Calculated properties

Al₂HfTe₄(0001) surface in P6₃/mmc, hexagonal by r2SCAN+rVV10 → workfunction 3.1 eV
LiGa₄As₃Te₂ in I4̄m2, tetragonal by r2SCAN+rVV10 → formation enthalpy -0.5 eV atom⁻¹
NaAgSnS₃ in Cc, monoclinic by r²SCAN → bulk elastic modulus 38 GPa
HfTi3Ir4GeSb3 in R3m by r²SCAN → room-temperature resistivity 179 micro-ohm cm
W₂MoO₇F₂ in C2, monoclinic by r²SCAN → minimum plasma energy over polarizations 3.94 eV, principal plasma energy ratio ħω_p,mid/ħω_p,max 0.91, α_sol (flat surface) 47 %, visible light transmittance of a film 200 nm thick 12 %, −ε′/ε″ (555 nm) 0.00, reflectance at 555 nm 11 %
Lu₂CrO₆ in P4₂/nnm, tetragonal by r²SCAN → density 7.17 g/cm3, E_hull (compound itself excluded from the hull) 5 meV atom⁻¹, cohesive energy per atom 6.21 eV atom⁻¹
La₃Tm in P6₃/mmc, hexagonal by r²SCAN (remark: 4f moments left out; the magnetic order is undecided) → magnetic moment per atom 0.1 μ_B/atom
HfWRe₂N₆ in Amm2, orthorhombic by HSE06 → calculated minimum direct energy gap 0.45 eV
Ag7Co7Au6Rh6O26 in R-3 by r2SCAN+U → shear modulus of elasticity 58 GPa, E-modulus 156 GPa
LuNi₂B₂C in I4/mmm, tetragonal by r²SCAN → shear modulus of elasticity 85 GPa, E-modulus 224 GPa
Zr₂CN in P6₃/mmc, hexagonal by r²SCAN → red-green coordinate a* minus yellow-blue coordinate b* 4.0
PdAlO₂ in R3̄m, rhombohedral by r2SCAN, from the optical spectrum → plasma frequency ω_p of the free electrons 4.05 eV
ordered In₀.₅Ga₀.₅O in R3m, rhombohedral by HSE06+D3 → formation enthalpy -1.3 eV atom⁻¹
Zr₅Al₂SiN in C2/m, monoclinic by PBEsol → room-temperature resistivity 168 micro-ohm cm
Mn₂Ru(CN)₆ in P3̄1m, trigonal by r²SCAN → phonon mean free path at 50% cumulative lattice thermal conductivity at 300 K (BTE, r2SCAN) 22.0 nm, four-phonon scattering rate of heat-carrying phonons normalized to their total rate at 300 K (Boltzmann equation, r2SCAN functional) 34.0 %
ordered Zr₀.₅Ti₀.₅O₂ in P2/c, monoclinic by r²SCAN → formation enthalpy -3.5 eV atom⁻¹ [experiment: ZrTiO4 (Pbcn): formation enthalpy = -2024.1 kJ/mol (298 K)]
Ac₂Ti₂O₇ in Pnma, orthorhombic by HSE06 → calculated band-gap energy 4.3 eV
vasilite (Pd₁₆S₇) by r2SCAN with the coupling to phonons → electronic heat capacity coefficient γ_el (r2SCAN functional) 55.86 mJ/(mol K²)
LiBO2 in P21/c by r²SCAN → formation enthalpy -2.5 eV atom⁻¹ [experiment: formation enthalpy = -1017.9 kJ/mol, or -2.6375 eV/atom]
LaBi3Ge3Se3S9 in Cc by r²SCAN → density 5.21 g/cm3, E_hull (compound itself excluded from the hull) 41 meV atom⁻¹, cohesive energy per atom 3.64 eV atom⁻¹
Mo3C2 in C2/m by PBEsol → Allen–Dynes logarithmic average frequency 21.3 meV, λ_L (clean limit) 69 nm, ξ_0 (clean limit) 14 nm, superconducting gap anisotropy on the Fermi surface 34 %, electron–phonon coupling constant times mean square phonon energy 1010 meV²
Zn2GaAl in R-3m by r2SCAN+rVV10 → shear modulus of elasticity 22 GPa, E-modulus 61 GPa
LiNiSbO₄ in Pmc2₁, orthorhombic by r2SCAN+U → formation enthalpy -1.7 eV atom⁻¹
chalcopyrite ZnGeSb₂(110) surface by r2SCAN+rVV10 → VBM depth below vacuum 4.7 eV
ScRhO₃ in R3c, rhombohedral by r²SCAN → magnetic moment per atom 0.0 μ_B/atom
chalcopyrite MgGeAs₂ by TASK → calculated min. direct gap minus E_g (TASK mGGA) 0.00 eV
Tl₅SrTiVS₈ in P2₁, monoclinic by HSE06 → calculated minimum direct energy gap 2.23 eV, calculated band gap with SOC 2.17 eV
HfTi₂TaN₄ in P6₃/mmc, hexagonal by r²SCAN (remark: the magnetic order is undecided) → magnetic moment per atom 0.0 μ_B/atom
BaCu₂TiTe₄ in P3₁21, trigonal by r²SCAN → bulk elastic modulus 40 GPa
MgZn₂O₃ in P3m1, trigonal, temperature: 300 by Boltzmann equation in r2SCAN → average κ_L (r2SCAN, 300 K) 36.8 W/m-K, minimum principal component of κ_ph(300 K) from the BTE at the r²SCAN level 29.40 W/m-K, lattice thermal conductivity anisotropy ratio κ_max/κ_min at 300 K (BTE, r2SCAN) 1.38, average relative linewidth ⟨Γ/ω⟩ at 300 K from the r2SCAN phonon Boltzmann equation 0.82 %, relative coherence contribution to the lattice thermal conductivity at 300 K (BTE, r2SCAN) 0.74 %
PbTb5Te5 in C2/m by r²SCAN → twice the first moment of the Eliashberg function α²F(ω) in r2SCAN 29 meV², logarithmic moment ω_log of the Eliashberg spectral function at the r2SCAN level 10.7 meV
Ti₂N₂ICl in Pmma, orthorhombic by r2SCAN+rVV10 → average volume per atom 22 Å3/atom